{"formula": "BaIr2In5", "sg": "Immm", "case": "(100) surface, 10.9 Å film", "xc": "DFT-r2SCAN", "average nearest-neighbor distance [Å]": 2.763, "slab thickness d between the centres of the outermost atoms [Å]": 9.517, "minimum atomic pair distance r_min [Å]": 2.593}
{"formula": "In2VO5", "sg": "Cmcm", "case": "(001) surface, 15.4 Å film", "xc": "DFT-r2SCAN", "average nearest-neighbor distance [Å]": 1.935, "slab thickness d between the centres of the outermost atoms [Å]": 13.68, "minimum atomic pair distance r_min [Å]": 1.672}
{"formula": "CaIr2O6(11-20) slab", "sg": "P-31m", "case": "t_film = 5.2 Å", "xc": "DFT-r2SCAN", "average nearest-neighbor distance [Å]": 1.919, "slab thickness d between the centres of the outermost atoms [Å]": 4.467, "minimum atomic pair distance r_min [Å]": 1.800}
{"formula": "ZnCN2", "sg": "I-42d", "case": "(110) surface, 6.2 Å film", "xc": "DFT-HSE06", "average nearest-neighbor distance [Å]": 1.388, "slab thickness d between the centres of the outermost atoms [Å]": 4.775, "minimum atomic pair distance r_min [Å]": 1.182}
{"formula": "SrCa8Pd6(0001) slab", "sg": "R-3", "case": "t_film = 12.0 Å", "xc": "DFT-r2SCAN", "average nearest-neighbor distance [Å]": 2.963, "slab thickness d between the centres of the outermost atoms [Å]": 10.11, "minimum atomic pair distance r_min [Å]": 2.944}
{"formula": "ordered Ba0.5Ca0.5As(11-20) slab", "sg": "P-6m2", "case": "t_film = 11.8 Å", "xc": "DFT-r2SCAN", "average nearest-neighbor distance [Å]": 2.820, "slab thickness d between the centres of the outermost atoms [Å]": 9.630, "minimum atomic pair distance r_min [Å]": 2.528}
{"formula": "CaLaSe2(001) slab", "sg": "I4_1/amd", "case": "t_film = 17.8 Å", "xc": "DFT-r2SCAN", "average nearest-neighbor distance [Å]": 2.947, "slab thickness d between the centres of the outermost atoms [Å]": 15.36, "minimum atomic pair distance r_min [Å]": 2.831}
{"formula": "AuSnSb(001) slab", "sg": "Pbca", "case": "t_film = 19.7 Å", "xc": "DFT-r2SCAN", "average nearest-neighbor distance [Å]": 2.717, "slab thickness d between the centres of the outermost atoms [Å]": 17.82, "minimum atomic pair distance r_min [Å]": 2.700}
{"formula": "TiSn3S2Se6", "sg": "Cm", "case": "sheet, 2 layers", "xc": "HSE06+D3", "average nearest-neighbor distance [Å]": 2.593, "vertical distance between the top and bottom atoms [Å]": 9.518, "mean interlayer spacing ⟨d⟩ [Å]": 6.309}
{"formula": "Mg4NiO5", "sg": "C2/m", "case": "(100) surface, 12.8 Å film", "xc": "DFT-r2SCAN", "average nearest-neighbor distance [Å]": 2.006, "slab thickness d between the centres of the outermost atoms [Å]": 11.74, "minimum atomic pair distance r_min [Å]": 1.877}
{"formula": "Nb5Se4(110) slab", "sg": "I4/m", "case": "t_film = 13.9 Å", "xc": "DFT-r2SCAN", "average nearest-neighbor distance [Å]": 2.659, "slab thickness d between the centres of the outermost atoms [Å]": 11.84, "minimum atomic pair distance r_min [Å]": 2.604}
{"formula": "LaPt2B2C(100) slab", "sg": "I4/mmm", "case": "t_film = 9.6 Å", "xc": "DFT-r2SCAN", "average nearest-neighbor distance [Å]": 1.936, "slab thickness d between the centres of the outermost atoms [Å]": 8.046, "minimum atomic pair distance r_min [Å]": 1.469}
{"formula": "CaRuBN(100) slab", "sg": "P4/nmm", "case": "t_film = 7.1 Å", "xc": "DFT-r2SCAN", "average nearest-neighbor distance [Å]": 1.832, "slab thickness d between the centres of the outermost atoms [Å]": 5.327, "minimum atomic pair distance r_min [Å]": 1.333}
{"formula": "SrCu3(11-20) slab", "sg": "P6_3/mmc", "case": "t_film = 10.4 Å", "xc": "DFT-r2SCAN", "average nearest-neighbor distance [Å]": 2.545, "slab thickness d between the centres of the outermost atoms [Å]": 8.723, "minimum atomic pair distance r_min [Å]": 2.384}
{"formula": "Sc5SbSe5", "sg": "C2/m", "case": "(100) surface, 5.8 Å film", "xc": "DFT-r2SCAN", "average nearest-neighbor distance [Å]": 2.672, "slab thickness d between the centres of the outermost atoms [Å]": 4.140, "minimum atomic pair distance r_min [Å]": 2.536}
{"formula": "Pd8AuZn2(001) slab", "sg": "C2/m", "case": "t_film = 11.8 Å", "xc": "DFT-r2SCAN", "average nearest-neighbor distance [Å]": 2.633, "slab thickness d between the centres of the outermost atoms [Å]": 11.22, "minimum atomic pair distance r_min [Å]": 2.549}